* stannite-type Cu2HgSnSe4, Zr incorporated on the Cu sublattice (ZrCu), doped with 10% zirconium: DFT (r2SCAN) lattice constant a 5.887 Å, lattice constant c 11.79 Å, mean distance from the doped site to its 4 nearest neighbours 2.559 Å, change in volume per atom 3.476 %
* cubic SrTiO3 in Pm-3m, H substituting for O, 1 in 24: DFT (r2SCAN) lattice constant a 3.909 Å, mean distance from the doped site to its 2 nearest neighbours 2.019 Å, change in volume per atom 0.179 %